orthorhombic MnFe4 (space group Fmmm) | r²SCAN | average QTAIM atomic volume of Mn: 12.1 Å^3 | average QTAIM atomic volume of Fe: 12.1 Å^3
monoclinic Ra2OIF (space group C2/m) | r2SCAN+rVV10 | average QTAIM atomic volume of Ra: 31.6 Å^3 | average QTAIM atomic volume of O: 20.5 Å^3 | average QTAIM atomic volume of I: 54.2 Å^3 | average QTAIM atomic volume of F: 15.8 Å^3
orthorhombic Mg3Ni4Ge4 (space group Immm) | r²SCAN | average QTAIM atomic volume of Mg: 5.8 Å^3 | average QTAIM atomic volume of Ni: 14.8 Å^3 | average QTAIM atomic volume of Ge: 21.5 Å^3
TlHgScCl6 (space group P-31c) | r2SCAN+rVV10 | average QTAIM atomic volume of Tl: 32.4 Å^3 | average QTAIM atomic volume of Hg: 19.9 Å^3 | average QTAIM atomic volume of Sc: 9.7 Å^3 | average QTAIM atomic volume of Cl: 32.3 Å^3
tetragonal BiNiIrO6 (space group P4_2nm) | r2SCAN+U | average QTAIM atomic volume of Bi: 13.4 Å^3 | average QTAIM atomic volume of Ni: 8.7 Å^3 | average QTAIM atomic volume of Ir: 11.2 Å^3 | average QTAIM atomic volume of O: 11.9 Å^3
orthorhombic ZrTaN3 (space group Pnma) | r²SCAN | average QTAIM atomic volume of Zr: 10.1 Å^3 | average QTAIM atomic volume of Ta: 9.6 Å^3 | average QTAIM atomic volume of N: 11.3 Å^3
tetragonal MnCoZn (space group I4mm) | r²SCAN | average QTAIM atomic volume of Mn: 11.7 Å^3 | average QTAIM atomic volume of Co: 12.9 Å^3 | average QTAIM atomic volume of Zn: 13.0 Å^3
Cu3Zn(P2O7)2 (space group P21/c) | r2SCAN+U | average QTAIM atomic volume of Cu: 9.4 Å^3 | average QTAIM atomic volume of Zn: 12.3 Å^3 | average QTAIM atomic volume of P: 2.8 Å^3 | average QTAIM atomic volume of O: 13.8 Å^3